Computed values

Crystal & Space group & System & Theory & Remark & Formation energy [eV] \\
\hline
TaSn2S2Se4 & P3m1 & Va_Ta (q = 0) center, 36-site supercell, all Δμ = 0 relative to the elemental phases & r2SCAN meta-GGA & doubtful: it includes the strain energy of another functional's geometry & 2.94 \\
ScNi4Au & F-43m & Va_Ni (q = 0) center, 24-site supercell, all Δμ = 0 relative to the elemental phases & DFT (PBEsol) & - & 1.51 \\
Na2LiTlCl6 & R3 & Va_Tl (q = 0) center, 40-site supercell, all Δμ = 0 relative to the elemental phases & HSE06 hybrid DFT & doubtful: it includes the strain energy of another functional's geometry & 5.68 \\
SrZrN2 & R-3m & neutral Sr vacancy, 52-atom cell, from the pure elements & HSE06 hybrid DFT & doubtful: it includes the strain energy of another functional's geometry & 5.04 \\